Calculations on ordered NaBr0.75I0.25 [Pm-3m] with SG4 yield an electron band mass of 0.30 m₀. Calculations on ordered AlP0.75As0.25 [Amm2] with DFT-LDA yield an electron band mass of 0.31 m₀. With DFT (r2SCAN), we obtain for LiTaSe2 [P-6m2] an electron band mass of 0.58 m₀. Calculations on Na2AcYTe3S [Pm] with DFT (PBEsol) yield an electron band mass of 0.47 m₀. Calculations on Ba2FeH6 [Fm-3m] with DFT (PBEsol) (remark: doubtful) yield an electron band mass of 1.19 m₀. With DFT-LDA, we obtain for Zn6S3Se2Te [P-4m2] an electron band mass of 0.12 m₀. With DFT (r2SCAN), we obtain for Ba2AlNbO6 [Fm-3m] (remark: doubtful) an electron band mass of 1.07 m₀. Calculations on Pb2CdS2Se [P-3m1] with DFT (r2SCAN) yield an electron band mass of 0.27 m₀.